formula & case & functional & remark & 0/-2 trap level above the In0.5Ga0.5As valence band edge [eV] \\
\hline
As dangling bond backed by one each of As, Ga and In, with S in the As position, near the interface of Al2O3 on As-terminated In0.5Ga0.5As(001) & in In0.5Ga0.5As, 1.3 Å from the lower As-terminated In0.5Ga0.5As(001)/Al2O3 interface (no. 2) & TASK & one site in one model; the same calculation in HSE06 missed its lab check & 0.46 \\